First-principles data

Formula	System	Functional	Remark	Transition level above valence band of orthorhombic Hf0.5Zr0.5O2 (+4/+3) [eV]	Transition level above valence band of orthorhombic Hf0.5Zr0.5O2 (+3/+2) [eV]
O vacancy with added 2 H near the interface of orthorhombic Hf0.5Zr0.5O2(100) on amorphous SiO2	in orthorhombic Hf0.5Zr0.5O2, 0.3 Å from interface 1	HISS	one site in one model; a metastable level in HSE06; the passivant doesn't stay bonded at the defect; the same calculation in HSE06 missed its lab check	4.64	2.17